First-principles data

Crystal & Space group & Method & Remark & Alloy formation enthalpy from the Ibam parent compounds Sr$_{2}$OI$_{2}$ and Ba$_{2}$OI$_{2}$ [meV atom⁻¹] \\
\hline
orthorhombic BaSrOI$_{2}$ & Ima2 & PBE+D3 & doubtful: it includes the strain energy of another functional's geometry & 6.840 \\